First-principles data

According to NEVPT2, ordered Cd0.5Zn0.5SiP2 in I-4 has a Co²⁺ ⁴A_2 → ⁴T_1(F) transition energy of 1.023 eV and an E(⁴T_1(P)) of Co²⁺ of 2.44 eV.

At the NEVPT2 level, Mg2ZnTe3 (magnesium zinc telluride) in Cc shows a Co²⁺ ⁴A_2 → ⁴T_1(F) transition energy of 0.683 eV and an E(⁴T_1(P)) of Co²⁺ of 2.27 eV.

According to NEVPT2, ordered Mg0.75Zn0.25Te in P-43m has a Co²⁺ ⁴A_2 → ⁴T_1(F) transition energy of 0.664 eV and an E(⁴T_1(P)) of Co²⁺ of 2.25 eV.

According to NEVPT2, ordered Mg0.5Zn0.5S in P-4m2 has a Co²⁺ ⁴A_2 → ⁴T_1(F) transition energy of 0.824 eV and an E(⁴T_1(P)) of Co²⁺ of 2.35 eV.